First-principles data

At the r2SCAN+U, with faces that a learned potential relaxed and DFT didn't level, Mn2Cr3O12 (P21/c) shows a nanoparticle formation energy ΔEf at a size of 5 nm, using slab models relaxed only with a machine-learned interatomic potential of -1.666 eV atom⁻¹.

According to r2SCAN, with faces that a learned potential relaxed and DFT didn't, Ba7Sn(BO3)6 (R-3, #148) has a nanoparticle formation energy ΔEf at a size of 5 nm, using slab models relaxed only with a machine-learned interatomic potential of -2.807 eV atom⁻¹.